Compound	Symmetry	System	Theory	Remark	Result
W	Im-3m, cubic	atomic oxygen adsorbed on the (110) surface, non-reconstructed (5 4 -1) slab, steps ∥ [1-11], 11.6 Å terraces, 8.2 Å of step per O atom	r²SCAN+rVV10 on rescaled PBEsol geometries	this method missed its lab check	binding energy to the step (from its best terrace site to its best step site, positive if it gathers at steps) 0.34 eV; change in the step energy per length (on moving the O from the terrace to the step) -41 meV/Å; log10 of the ratio of its best step site's occupancy to its best terrace site's (dilute Boltzmann estimate at 25 °C) 5.7; log10 of the ratio of its best step site's occupancy to its best terrace site's (dilute Boltzmann estimate at 200 °C) 3.6; log10 of the ratio of its best step site's occupancy to its best terrace site's (dilute Boltzmann estimate at 400 °C) 2.5
Cu	Fm-3m, cubic	solute element Zn at the (100)-oriented free surface, non-reconstructed (9 -1 1) slab, steps ∥ [011], 11.4 Å terraces, 7.6 Å of step per Zn atom	RPBE on rescaled PBEsol geometries	the same calculation in r2SCAN+rVV10 missed its lab check; the binding is too near zero to tell its sign	binding energy to the step (from its best terrace site to its best step site, positive if it gathers at steps) 0.01 eV; change in the step energy per length (on moving the Zn from the terrace to the step) -1 meV/Å; log10 of the ratio of its best step site's occupancy to its best terrace site's (dilute Boltzmann estimate at 25 °C) 0.2; log10 of the ratio of its best step site's occupancy to its best terrace site's (dilute Boltzmann estimate at 200 °C) 0.1; log10 of the ratio of its best step site's occupancy to its best terrace site's (dilute Boltzmann estimate at 400 °C) 0.1
AlRu	Pm-3m, cubic	atomic oxygen adsorbed on the (110) surface, non-reconstructed (5 4 -1) slab, steps ∥ [1-11], 10.9 Å terraces, 10.3 Å of step per O atom	RPBE on rescaled PBEsol geometries	the same calculation in r2SCAN+rVV10 missed its lab check	binding energy to the step (from its best terrace site to its best step site, positive if it gathers at steps) 0.15 eV; change in the step energy per length (on moving the O from the terrace to the step) -14 meV/Å; log10 of the ratio of its best step site's occupancy to its best terrace site's (dilute Boltzmann estimate at 25 °C) 2.5; log10 of the ratio of its best step site's occupancy to its best terrace site's (dilute Boltzmann estimate at 200 °C) 1.6; log10 of the ratio of its best step site's occupancy to its best terrace site's (dilute Boltzmann estimate at 400 °C) 1.1